DFT results

PBE+D3(BJ) gives ordered VS0.5Se1.5 in P3m1 a net magnetic moment of 0.3 μB per atom.
GGA-PBEsol gives Ba2TiRuO6 in P4/mmm (-1.5% biaxial strain in the (001) plane) a lattice constant a of 3.903 Å, a lattice constant c of 8.076 Å, a density of 7.012 g/cm³, a mean distance to the nearest neighbour of 2.122 Å, a shortest distance from Ti to its first shell of neighbours of 1.952 Å and a longest distance from Ti to its first shell of neighbours of 1.993 Å.
GGA-PBEsol predicts that Ge5Sn in R32 has a volume of 20 Å³ per atom.
r²SCAN predicts that HgSTe4 in Pmmn (remark: doubtful) has a formation energy of 0.2 eV per atom.